Relaxed structures from a DFT study of Ru on Pt's site at the 1/2⟨110⟩ 60° dislocation in Pt (Fm-3m)

They can include metastable forms and reference structures, such as a clean host or a free molecule. Learned potentials proposed many of the starting structures, and made any amorphous part.

The defect in the dipole's cell (Pt629Ru), relaxed in PBEsol with the first 423 atoms held:
630
Lattice="42.2779 0 -0.6929 1.1936 27.1104 0.6847 0 0 8.3149" pbc="T T T"
Pt 24.826 0.915 -0.37
Pt 19.886 1.14 -0.294
Pt 26.504 3.087 -0.287
Pt 40.86 10.074 -0.264
Pt 42.398 12.442 -0.335
Pt 14.929 1.365 -0.198
Pt 28.166 5.28 -0.194
Pt 23.306 5.441 -0.23
Pt 25.012 7.633 -0.173
Pt 39.349 7.726 -0.17
Pt 41.211 3.319 -0.053
Pt 33.006 5.25 -0.098
Pt 37.839 5.403 -0.083
Pt 29.799 7.508 -0.136
Pt 34.577 7.553 -0.115
Pt 26.667 9.852 -0.117
Pt 39.685 1.034 0.012
Pt 36.293 3.096 -0.031
Pt 23.578 12.271 -0.046
Pt 20.491 14.74 0.061
Pt 6.497 8.136 0.16
Pt 19.104 19.406 0.208
Pt 20.867 21.591 0.25
Pt 3.283 10.302 0.276
Pt 22.611 23.738 0.27
Pt 1.832 7.935 0.397
Pt 19.376 26.111 0.375
Pt 3.902 3.552 0.641
Pt 0.425 5.613 0.55
Pt 2.385 1.282 0.67
Pt 5.384 5.79 0.67
Pt 7.409 1.505 0.841
Pt 22.359 1.022 1.047
Pt 17.409 1.259 1.143
Pt 24.053 3.176 1.091
Pt 12.444 1.446 1.191
Pt 28.954 3.017 1.151
Pt 19.124 3.394 1.151
Pt 9.064 3.68 1.159
Pt 30.59 5.237 1.244
Pt 25.738 5.352 1.16
Pt 20.866 5.542 1.173
Pt 15.929 5.752 1.247
Pt 27.405 7.556 1.227
Pt 22.625 7.728 1.214
Pt 41.734 7.829 1.162
Pt 33.849 3.011 1.324
Pt 14.135 3.605 1.255
Pt 35.419 5.313 1.308
Pt 40.266 5.507 1.277
Pt 10.762 5.854 1.346
Pt 32.19 7.507 1.269
Pt 36.963 7.631 1.253
Pt 17.899 7.949 1.26
Pt 13.284 8.148 1.343
Pt 24.306 9.941 1.27
Pt 19.616 10.17 1.302
Pt 42.171 1.156 1.377
Pt 38.747 3.204 1.353
Pt 8.763 8.133 1.436
Pt 14.958 10.408 1.369
Pt 21.236 12.392 1.36
Pt 16.558 12.638 1.411
Pt 2.049 26.11 1.411
Pt 7.009 26.345 1.436
Pt 10.299 10.499 1.458
Pt 11.866 12.784 1.473
Pt 18.149 14.861 1.467
Pt 13.451 15.044 1.499
Pt 8.742 15.061 1.545
Pt 19.773 17.083 1.526
Pt 15.062 17.283 1.539
Pt 10.327 17.362 1.539
Pt 7.154 19.589 1.536
Pt 3.893 21.74 1.505
Pt 8.726 21.892 1.52
Pt 5.439 24.047 1.453
Pt 5.625 10.413 1.583
Pt 7.17 12.741 1.56
Pt 4.032 14.919 1.631
Pt 5.595 17.263 1.58
Pt 21.477 19.298 1.577
Pt 2.381 19.417 1.591
Pt 16.719 19.502 1.596
Pt 11.931 19.631 1.558
Pt 13.566 21.857 1.617
Pt 10.327 24.161 1.561
Pt 4.186 8.041 1.68
Pt 0.937 10.184 1.742
Pt 2.468 12.557 1.679
Pt 18.426 21.693 1.653
Pt 20.14 23.853 1.695
Pt 15.229 24.049 1.711
Pt 21.849 25.993 1.715
Pt 11.971 26.372 1.709
Pt 16.908 26.219 1.792
Pt 2.878 5.714 1.933
Pt 1.406 3.435 2.005
Pt 4.893 1.414 2.082
Pt 41.839 25.987 2.124
Pt 6.46 3.672 2.175
Pt 24.826 0.915 2.402
Pt 42.398 12.442 2.437
Pt 19.886 1.14 2.478
Pt 9.943 1.492 2.474
Pt 26.504 3.087 2.484
Pt 21.594 3.28 2.498
Pt 23.306 5.441 2.541
Pt 40.859 10.074 2.507
Pt 14.929 1.365 2.573
Pt 16.637 3.508 2.587
Pt 28.166 5.28 2.577
Pt 18.411 5.65 2.59
Pt 8.079 5.824 2.644
Pt 29.799 7.508 2.636
Pt 25.012 7.633 2.599
Pt 39.349 7.726 2.602
Pt 20.252 7.835 2.617
Pt 36.293 3.096 2.741
Pt 41.211 3.319 2.719
Pt 11.615 3.668 2.662
Pt 33.006 5.25 2.674
Pt 37.839 5.403 2.688
Pt 13.394 5.828 2.683
Pt 34.577 7.553 2.657
Pt 15.576 8.061 2.684
Pt 26.667 9.852 2.654
Pt 21.955 10.049 2.667
Pt 17.285 10.295 2.717
Pt 23.578 12.271 2.726
Pt 39.685 1.034 2.783
Pt 11.017 8.177 2.773
Pt 12.629 10.482 2.798
Pt 18.898 12.518 2.77
Pt 14.214 12.732 2.826
Pt 20.491 14.74 2.833
Pt 2.986 23.939 2.84
Pt 4.534 26.236 2.789
Pt 6.497 8.136 2.932
Pt 7.97 10.47 2.898
Pt 9.519 12.784 2.899
Pt 15.803 14.967 2.87
Pt 11.096 15.078 2.904
Pt 17.423 17.193 2.923
Pt 7.96 17.331 2.938
Pt 12.695 17.344 2.923
Pt 4.767 19.512 2.939
Pt 9.541 19.634 2.925
Pt 1.466 21.637 2.916
Pt 6.312 21.83 2.886
Pt 11.142 21.902 2.95
Pt 7.883 24.131 2.87
Pt 9.486 26.403 2.935
Pt 3.283 10.302 3.048
Pt 4.817 12.664 3.001
Pt 6.387 15.004 2.968
Pt 3.231 17.173 3.01
Pt 19.104 19.406 2.98
Pt 14.325 19.58 2.967
Pt 20.867 21.591 3.021
Pt 15.994 21.783 3.035
Pt 22.611 23.738 3.042
Pt 12.779 24.121 3.044
Pt 1.679 14.814 3.077
Pt 17.681 23.958 3.103
Pt 19.376 26.111 3.147
Pt 1.832 7.935 3.169
Pt 14.443 26.308 3.173
Pt 0.425 5.613 3.322
Pt 2.385 1.282 3.441
Pt 3.902 3.552 3.412
Pt 5.385 5.79 3.442
Pt 7.409 1.505 3.613
Pt 22.359 1.022 3.818
Pt 17.409 1.259 3.915
Pt 28.954 3.017 3.923
Pt 24.053 3.176 3.863
Pt 19.124 3.394 3.923
Pt 9.064 3.68 3.931
Pt 25.738 5.352 3.931
Pt 20.866 5.543 3.944
Pt 41.734 7.829 3.933
Pt 12.444 1.446 3.963
Pt 14.135 3.605 4.027
Pt 30.59 5.237 4.016
Pt 40.266 5.507 4.048
Pt 15.929 5.752 4.018
Pt 32.19 7.507 4.04
Pt 27.405 7.556 3.998
Pt 36.963 7.631 4.025
Pt 22.625 7.728 3.986
Pt 17.9 7.949 4.032
Pt 24.306 9.941 4.042
Pt 42.171 1.156 4.149
Pt 33.849 3.011 4.096
Pt 38.747 3.204 4.125
Pt 35.419 5.313 4.079
Pt 10.763 5.854 4.118
Pt 13.284 8.148 4.114
Pt 19.616 10.17 4.074
Pt 14.958 10.408 4.14
Pt 21.236 12.392 4.132
Pt 8.763 8.133 4.208
Pt 10.299 10.499 4.23
Pt 16.558 12.638 4.183
Pt 11.866 12.784 4.245
Pt 18.149 14.861 4.239
Pt 5.439 24.047 4.225
Pt 2.049 26.11 4.182
Pt 7.009 26.345 4.208
Pt 7.17 12.741 4.331
Pt 13.451 15.044 4.271
Pt 8.742 15.061 4.316
Pt 19.773 17.083 4.298
Pt 15.062 17.283 4.311
Pt 10.327 17.362 4.311
Pt 21.477 19.298 4.349
Pt 7.153 19.589 4.308
Pt 11.931 19.631 4.33
Pt 3.893 21.74 4.277
Pt 8.726 21.892 4.292
Pt 10.327 24.161 4.332
Pt 5.625 10.413 4.355
Pt 2.468 12.557 4.45
Pt 4.032 14.919 4.403
Pt 5.595 17.263 4.352
Pt 2.381 19.417 4.362
Pt 16.719 19.502 4.367
Pt 18.426 21.693 4.425
Pt 13.566 21.857 4.389
Pt 4.186 8.041 4.452
Pt 0.937 10.184 4.514
Pt 20.14 23.853 4.467
Pt 15.229 24.049 4.482
Pt 21.849 25.992 4.487
Pt 11.971 26.372 4.48
Pt 16.908 26.219 4.564
Pt 2.878 5.714 4.705
Pt 1.406 3.435 4.777
Pt 4.894 1.414 4.854
Pt 6.46 3.672 4.947
Pt 41.839 25.987 4.895
Pt 24.826 0.915 5.174
Pt 19.886 1.14 5.25
Pt 9.943 1.492 5.246
Pt 42.398 12.442 5.208
Pt 14.929 1.365 5.345
Pt 26.504 3.087 5.256
Pt 21.594 3.28 5.27
Pt 28.166 5.28 5.349
Pt 23.306 5.441 5.313
Pt 40.859 10.074 5.279
Pt 16.638 3.508 5.359
Pt 11.615 3.668 5.433
Pt 33.006 5.25 5.445
Pt 18.412 5.65 5.362
Pt 8.079 5.824 5.416
Pt 29.799 7.508 5.408
Pt 25.012 7.633 5.37
Pt 34.577 7.553 5.428
Pt 39.349 7.726 5.373
Pt 20.252 7.835 5.389
Pt 26.667 9.852 5.426
Pt 21.955 10.049 5.439
Pt 36.293 3.096 5.513
Pt 41.211 3.319 5.491
Pt 37.839 5.403 5.46
Pt 13.394 5.828 5.455
Pt 15.576 8.061 5.456
Pt 11.017 8.177 5.545
Pt 17.285 10.295 5.489
Pt 23.578 12.271 5.498
Pt 18.898 12.518 5.542
Pt 39.685 1.034 5.555
Pt 12.629 10.482 5.569
Pt 14.214 12.732 5.597
Pt 20.491 14.74 5.604
Pt 15.803 14.967 5.641
Pt 2.986 23.939 5.612
Pt 7.883 24.131 5.642
Pt 4.534 26.236 5.56
Pt 6.497 8.136 5.703
Pt 7.97 10.47 5.67
Pt 9.519 12.784 5.67
Pt 6.387 15.004 5.739
Pt 11.096 15.078 5.675
Pt 17.423 17.193 5.695
Pt 7.96 17.331 5.71
Pt 12.695 17.344 5.695
Pt 4.767 19.512 5.711
Pt 9.541 19.634 5.697
Pt 14.325 19.58 5.739
Pt 1.465 21.637 5.688
Pt 6.312 21.83 5.658
Pt 11.142 21.902 5.722
Pt 9.486 26.403 5.706
Pt 3.283 10.302 5.819
Pt 4.817 12.664 5.772
Pt 1.679 14.814 5.848
Pt 3.231 17.173 5.782
Pt 19.104 19.406 5.751
Pt 20.867 21.591 5.793
Pt 15.994 21.783 5.807
Pt 22.61 23.738 5.813
Pt 12.779 24.121 5.815
Pt 1.832 7.935 5.94
Pt 17.68 23.958 5.875
Pt 19.376 26.111 5.919
Pt 14.443 26.308 5.944
Pt 0.425 5.613 6.093
Pt 2.385 1.282 6.213
Pt 3.902 3.552 6.184
Pt 5.385 5.79 6.213
Pt 7.409 1.505 6.384
Pt 22.359 1.022 6.59
Pt 24.053 3.176 6.634
Pt 17.409 1.259 6.687
Pt 12.444 1.446 6.735
Pt 28.954 3.017 6.695
Pt 19.124 3.394 6.695
Pt 9.064 3.68 6.702
Pt 25.738 5.352 6.703
Pt 20.866 5.543 6.716
Pt 41.734 7.829 6.705
Pt 14.135 3.605 6.798
Pt 30.59 5.237 6.788
Pt 40.266 5.507 6.82
Pt 15.929 5.752 6.79
Pt 32.19 7.507 6.812
Pt 27.405 7.556 6.77
Pt 36.963 7.631 6.797
Pt 22.625 7.728 6.758
Pt 17.9 7.949 6.803
Pt 24.306 9.941 6.814
Pt 19.616 10.17 6.846
Pt 42.171 1.156 6.921
Pt 33.849 3.011 6.867
Pt 38.747 3.204 6.897
Pt 35.419 5.313 6.851
Pt 10.762 5.854 6.889
Pt 13.284 8.148 6.886
Pt 14.958 10.408 6.912
Pt 21.236 12.392 6.904
Pt 8.763 8.133 6.98
Pt 10.299 10.499 7.002
Pt 16.558 12.638 6.954
Pt 11.866 12.784 7.017
Pt 18.149 14.861 7.011
Pt 13.451 15.044 7.042
Pt 3.893 21.74 7.048
Pt 5.439 24.047 6.996
Pt 2.049 26.11 6.954
Pt 7.009 26.345 6.979
Pt 5.625 10.413 7.126
Pt 7.17 12.741 7.103
Pt 8.742 15.061 7.088
Pt 19.773 17.083 7.07
Pt 5.595 17.263 7.123
Pt 15.062 17.283 7.083
Pt 10.327 17.362 7.083
Pt 21.477 19.298 7.12
Pt 2.381 19.417 7.134
Pt 16.719 19.502 7.139
Pt 7.153 19.589 7.08
Pt 11.931 19.631 7.101
Pt 8.726 21.892 7.063
Pt 10.327 24.161 7.104
Pt 4.186 8.041 7.224
Pt 2.468 12.557 7.222
Pt 4.032 14.919 7.174
Pt 18.426 21.693 7.196
Pt 13.566 21.857 7.16
Pt 20.14 23.853 7.239
Pt 0.937 10.184 7.286
Pt 15.229 24.049 7.254
Pt 21.849 25.992 7.259
Pt 16.908 26.219 7.336
Pt 11.971 26.372 7.252
Pt 1.406 3.435 7.549
Pt 2.878 5.714 7.477
Pt 4.893 1.414 7.625
Pt 6.46 3.672 7.718
Pt 41.839 25.987 7.667
Pt 9.943 1.492 8.018
Pt 21.594 3.28 8.042
Pt 16.637 3.508 8.131
Pt 18.411 5.65 8.134
Pt 11.615 3.668 8.205
Pt 8.079 5.824 8.187
Pt 13.393 5.828 8.227
Pt 20.252 7.835 8.16
Pt 15.576 8.061 8.227
Pt 21.955 10.049 8.211
Pt 11.017 8.177 8.317
Pt 17.285 10.295 8.261
Pt 12.629 10.482 8.341
Pt 18.898 12.518 8.314
Pt 4.533 26.236 8.332
Pt 7.97 10.47 8.442
Pt 14.214 12.732 8.369
Pt 9.519 12.784 8.442
Pt 15.803 14.967 8.413
Pt 11.096 15.078 8.447
Pt 6.312 21.83 8.429
Pt 2.986 23.939 8.384
Pt 7.883 24.131 8.414
Pt 4.817 12.664 8.544
Pt 6.387 15.004 8.511
Pt 17.423 17.193 8.467
Pt 7.96 17.331 8.482
Pt 12.695 17.344 8.467
Pt 4.767 19.512 8.483
Pt 9.541 19.634 8.468
Pt 14.325 19.58 8.511
Pt 1.465 21.637 8.46
Pt 11.142 21.902 8.493
Pt 9.485 26.403 8.478
Pt 1.679 14.814 8.62
Pt 3.231 17.173 8.554
Pt 15.994 21.783 8.578
Pt 17.68 23.958 8.647
Pt 12.779 24.121 8.587
Pt 14.443 26.308 8.716
Pt 29.763 0.767 -0.286
Pt 39.259 14.587 -0.259
Pt 36.132 9.882 -0.159
Pt 37.694 12.226 -0.21
Pt 31.407 2.978 -0.137
Pt 31.403 9.782 -0.117
Pt 28.278 12.092 -0.077
Pt 32.986 12.089 -0.122
Pt 29.868 14.367 -0.051
Pt 34.556 14.416 -0.136
Pt 34.726 0.797 -0.013
Pt 25.17 14.497 0.01
Pt 31.436 16.68 -0.035
Ru 32.958 18.996 -0.015
Pt 26.768 16.728 0.053
Pt 22.112 16.963 0.119
Pt 28.441 18.987 0.08
Pt 31.068 21.271 0.068
Pt 23.83 19.185 0.162
Pt 25.817 21.383 0.176
Pt 27.607 23.53 0.168
Pt 29.295 25.689 0.232
Pt 32.685 23.475 0.261
Pt 24.326 25.874 0.279
Pt 34.332 25.635 0.585
Pt 36.355 21.345 0.773
Pt 37.826 23.59 0.783
Pt 42.799 23.825 0.781
Pt 39.345 25.861 0.752
Pt 41.306 21.531 0.871
Pt 27.291 0.828 1.022
Pt 39.897 19.208 1.022
Pt 40.048 12.33 1.115
Pt 41.607 14.702 1.061
Pt 38.446 16.844 1.144
Pt 38.498 9.971 1.182
Pt 35.339 12.146 1.227
Pt 36.909 14.482 1.193
Pt 35.213 19.011 1.243
Pt 32.25 0.736 1.261
Pt 29.036 9.794 1.27
Pt 33.769 9.815 1.255
Pt 30.633 12.068 1.288
Pt 25.926 12.168 1.324
Pt 32.209 14.373 1.294
Pt 33.756 16.707 1.285
Pt 37.2 0.908 1.405
Pt 27.516 14.403 1.367
Pt 22.829 14.614 1.422
Pt 29.097 16.657 1.397
Pt 30.722 18.961 1.399
Pt 24.442 16.838 1.476
Pt 26.152 19.074 1.511
Pt 28.357 21.307 1.508
Pt 33.626 21.285 1.503
Pt 30.127 23.465 1.524
Pt 23.325 21.484 1.602
Pt 25.101 23.626 1.606
Pt 26.808 25.769 1.62
Pt 0.869 17.069 1.683
Pt 31.792 25.65 1.721
Pt 35.261 23.451 2.025
Pt 36.837 25.726 2.113
Pt 40.323 23.709 2.187
Pt 42.276 19.315 2.335
Pt 38.854 21.427 2.263
Pt 40.792 16.959 2.448
Pt 29.762 0.767 2.486
Pt 39.258 14.587 2.514
Pt 37.536 19.103 2.509
Pt 31.406 2.978 2.634
Pt 36.133 9.88 2.611
Pt 32.987 12.089 2.648
Pt 37.694 12.226 2.562
Pt 34.553 14.416 2.632
Pt 36.1 16.737 2.608
Pt 31.404 9.781 2.653
Pt 28.279 12.092 2.694
Pt 29.862 14.354 2.721
Pt 31.425 16.641 2.737
Pt 32.969 18.997 2.725
Pt 34.723 0.795 2.758
Pt 25.17 14.495 2.781
Pt 26.768 16.727 2.825
Pt 30.952 21.279 2.845
Pt 22.111 16.962 2.891
Pt 28.446 18.986 2.851
Pt 23.826 19.183 2.933
Pt 25.804 21.382 2.947
Pt 27.604 23.528 2.937
Pt 32.663 23.454 3.029
Pt 29.292 25.691 3.003
Pt 24.326 25.874 3.05
Pt 34.323 25.629 3.355
Pt 36.345 21.346 3.541
Pt 39.344 25.86 3.524
Pt 41.307 21.532 3.641
Pt 37.824 23.587 3.553
Pt 42.799 23.825 3.553
Pt 27.291 0.827 3.795
Pt 41.607 14.702 3.833
Pt 39.903 19.207 3.791
Pt 40.048 12.329 3.887
Pt 38.442 16.844 3.914
Pt 32.248 0.735 4.033
Pt 29.035 9.793 4.042
Pt 33.769 9.814 4.026
Pt 38.497 9.97 3.954
Pt 35.34 12.138 3.998
Pt 36.905 14.482 3.964
Pt 35.218 19.008 4.038
Pt 30.633 12.062 4.061
Pt 25.926 12.167 4.096
Pt 27.513 14.402 4.139
Pt 32.208 14.36 4.068
Pt 33.752 16.679 4.071
Pt 37.198 0.906 4.176
Pt 22.83 14.613 4.194
Pt 29.096 16.653 4.168
Pt 24.441 16.837 4.248
Pt 30.722 18.957 4.185
Pt 26.143 19.072 4.282
Pt 28.329 21.303 4.281
Pt 33.632 21.302 4.289
Pt 30.118 23.47 4.302
Pt 23.32 21.483 4.375
Pt 25.098 23.625 4.378
Pt 26.807 25.768 4.392
Pt 0.869 17.07 4.455
Pt 31.792 25.647 4.493
Pt 35.263 23.456 4.798
Pt 36.834 25.724 4.883
Pt 38.857 21.426 5.031
Pt 40.323 23.709 4.959
Pt 42.276 19.314 5.108
Pt 40.791 16.959 5.219
Pt 29.761 0.766 5.257
Pt 37.695 12.226 5.333
Pt 39.258 14.587 5.283
Pt 37.539 19.101 5.277
Pt 31.406 2.978 5.406
Pt 31.403 9.78 5.426
Pt 36.133 9.879 5.386
Pt 32.987 12.087 5.421
Pt 34.553 14.414 5.409
Pt 36.099 16.737 5.384
Pt 34.722 0.795 5.53
Pt 28.279 12.093 5.467
Pt 29.862 14.354 5.492
Pt 31.426 16.643 5.505
Pt 25.17 14.496 5.554
Pt 26.769 16.727 5.597
Pt 28.445 18.985 5.618
Pt 32.959 19.012 5.558
Pt 30.953 21.277 5.613
Pt 22.111 16.962 5.662
Pt 23.826 19.184 5.707
Pt 25.806 21.383 5.719
Pt 27.604 23.526 5.712
Pt 32.667 23.444 5.805
Pt 29.291 25.687 5.777
Pt 24.326 25.874 5.822
Pt 34.322 25.629 6.127
Pt 36.361 21.344 6.31
Pt 37.828 23.588 6.325
Pt 42.799 23.825 6.324
Pt 39.345 25.861 6.295
Pt 41.307 21.532 6.413
Pt 27.291 0.827 6.566
Pt 41.606 14.702 6.605
Pt 39.897 19.209 6.563
Pt 38.498 9.971 6.726
Pt 40.048 12.33 6.658
Pt 36.909 14.482 6.734
Pt 38.446 16.844 6.684
Pt 32.249 0.735 6.804
Pt 29.035 9.794 6.814
Pt 33.769 9.814 6.798
Pt 30.633 12.067 6.834
Pt 35.339 12.145 6.769
Pt 32.209 14.371 6.842
Pt 35.217 19.011 6.826
Pt 37.2 0.907 6.948
Pt 25.926 12.168 6.867
Pt 27.517 14.404 6.912
Pt 29.099 16.658 6.939
Pt 33.751 16.702 6.854
Pt 22.83 14.614 6.966
Pt 24.442 16.839 7.019
Pt 30.717 18.964 6.972
Pt 26.153 19.074 7.052
Pt 28.359 21.306 7.058
Pt 33.658 21.273 7.073
Pt 23.326 21.485 7.147
Pt 30.128 23.459 7.08
Pt 25.1 23.626 7.15
Pt 0.869 17.069 7.227
Pt 26.807 25.769 7.164
Pt 31.79 25.646 7.26
Pt 35.272 23.455 7.567
Pt 40.325 23.71 7.73
Pt 36.838 25.727 7.654
Pt 38.858 21.429 7.806
Pt 42.274 19.315 7.879
Pt 40.792 16.96 7.991
Pt 37.543 19.103 8.05
Pt 36.11 16.732 8.152
